Calculated properties

monoclinic HfO₂ with a fluorinated (001) face carrying bridging fluorine at an areal density of 7.6 nm⁻², F atom (bonded to Mo; F-Mo 1.80 Å; one of 2 alike) of intact adsorbed MoF6, adsorbed at a surface density of 0.95 × 10¹⁴ per cm²; r2SCAN on r2SCAN+rVV10 geometries (remark: one of several forms of this termination; the surface is metastable, as it has a lower form; partly dissociated, with a bond stretched by over 18%; at best metastable, as a reacted form is lower); ground-state QTAIM charge of F -0.49 e
bare Ge(100), with buckled dimers (p(2×2)), F atom (in F4W; bonded to W; F-W 1.93 Å; one of 2 alike) of the adsorbed product of the step WF5* → WF4* + F* (earlier: WF6 dissociates at its bond to F), coverage 0.78 per nm²; r2SCAN on r2SCAN+rVV10 geometries (remark: the product may have lower forms); ground-state QTAIM charge of F -0.67 e
hydroxylated monoclinic ZrO₂ (1̄11) facet with 4.5 μ-OH groups per nm², F atom (bonded to W; one of 3 alike) of intact adsorbed WF6, adsorbed at a surface density of 0.75 × 10¹⁴ per cm²; r2SCAN on r2SCAN+rVV10 geometries (remark: a bond of the surface opens); ground-state QTAIM charge of F -0.56 e; difference between the highest and lowest initial-state F 1s shifts of like atoms 0.60 eV
clean (0001)-oriented α-Al₂O₃ surface, F atom (bonded to C, and to Al of the surface) of intact adsorbed CH3F, adsorbed at a surface density of 0.73 × 10¹⁴ per cm²; r2SCAN on r2SCAN+rVV10 geometries; ground-state QTAIM charge of F -0.71 e
clean anatase-TiO₂(101) slab, F atom (bonded to C; one of 3 alike) of intact adsorbed CF3COOH, adsorbed at a surface density of 0.86 × 10¹⁴ per cm²; r2SCAN on r2SCAN+rVV10 geometries; ground-state QTAIM charge of F -0.66 e; atoms-in-molecules (AIM) charge on F with the core vacancy present and its charge counted 0.08 e; adsorbate Bader electron gain in the core-hole state (overstates charge transfer) 0.09
fluorinated ZnO(101̄0) surface of wurtzite, 11.9 F per nm², surface F atom (bonded to 2 Zn, and to In of the adsorbate; 0.1 Å below the adsorbate-free surface's top heavy atom) beside reacted InMe3 (split into C2H6In (on F and O) and CH3 (on Zn)), adsorbed at a surface density of 0.75 × 10¹⁴ per cm²; r2SCAN on r2SCAN+rVV10 geometries (remark: the surface is metastable, as it has a lower form; other products may be lower); ground-state QTAIM charge of F -0.79 e; atoms-in-molecules (AIM) charge on F with the core vacancy present and its charge counted -0.04 e
adsorbate-free In₂O₃(111) in the bixbyite structure, F atom (bonded to In of the surface) of reacted ClF3 (split into ClF2 (on In and O) and F (on In)), adsorbed at a surface density of 0.56 × 10¹⁴ per cm²; r2SCAN on r2SCAN+rVV10 geometries (remark: other products may be lower); ground-state QTAIM charge of F -0.68 e; atoms-in-molecules (AIM) charge on F with the core vacancy present and its charge counted -0.01 e; adsorbate Bader electron gain in the core-hole state (overstates charge transfer) 0.26
an extra F atom in amorphous Ti47N33O20, in one cell, at the highest saddle of the easiest endless path, with nearby atoms Ti 2.01, Ti 2.16, O 2.28, Ti 2.42, Ti 2.47 Å away; r2SCAN (remark: a learned potential made the glass); QTAIM charge on F -0.82 e; estimated fluorine partial volume v_F 18.4 Å³; ΔM_cell on adding F 0.18 Bohr magnetons; largest displacement magnitude among host atoms (on N) 1.40 Å